{"formula": "AuLiC2", "sg": "P-6m2", "case": "(11-20) face, 16.9 Å film", "xc": "DFT (LDA)", "remark": "doubtful: it includes the strain energy of another functional's geometry", "surface energy γ [J/m2]": 0.4}
{"formula": "PtRh4Ti5", "sg": "P4/mmm", "case": "(110) face, 8.2 Å film", "xc": "DFT-r2SCAN", "surface energy γ [J/m2]": 2.1}